First-principles data

According to DFT (r2SCAN), a cadmium-on-indium substitution in Y₂ZrInC (P4/mmm) (1 out of 6) has a lattice parameter a of 4.881 Å, a unit-cell parameter c of 4.626 Å, an average bond length at the dopant site (12 nearest neighbors) of 3.386 Å and a per-atom volume change ΔV/V0 of 0.103 %.
At the DFT (r2SCAN) level, the TiMo₃(110) surface (Fm3̄m) (thickness t = 11.0 Å) shows a γ_surf of 2.7 J/m2.